Computed values

MnZn (space group Pm-3m)
functional: revPBE
density of states within about 0.2 eV of the Fermi energy: 0.484 states/eV per atom
average electron speed at the Fermi level: 3.153 10⁵ m/s
spin polarization near E_F: -46.25 %
maximum local spin moment: 2.813 μB
measured: Mn0.50Zn0.50 (alloy, β1, CsCl type, Pm-3m): ordered moment 3.4 μB (for Mn, canted, total Mn moment, neutron diffraction)

Pd5CoSi2Ge (space group Amm2)
functional: TPSS
density of states within about 0.2 eV of the Fermi energy: 0.441 states/eV per atom

TeMoO6, 2D form
functional: r2SCAN
remark: doubtful
density of states within about 0.2 eV of the Fermi energy: 0.120 states/eV per atom

CrMnB8 (space group P2/m)
functional: PBE
density of states within about 0.2 eV of the Fermi energy: 0.177 states/eV per atom
spin polarization near E_F: 32.10 %
maximum local spin moment: 0.647 μB

Mn2PBr (space group P3m1)
functional: rev-vdW-DF2
remark: doubtful
density of states within about 0.2 eV of the Fermi energy: 0.526 states/eV per atom
spin polarization near E_F: -44.11 %

MnZnO2 (space group P3m1), -1.5% biaxial strain in the (0001) plane
functional: PBE
density of states within about 0.2 eV of the Fermi energy: 0.084 states/eV per atom
spin polarization near E_F: 77.16 %
maximum local spin moment: 4.501 μB

cubic niobium mononitride
functional: AM05
density of states within about 0.2 eV of the Fermi energy: 0.501 states/eV per atom

TiS2 (space group P-3m1), +2.4% biaxial strain in the (0001) plane, other dimensions held
functional: LDA
remark: doubtful
density of states within about 0.2 eV of the Fermi energy: 0.182 states/eV per atom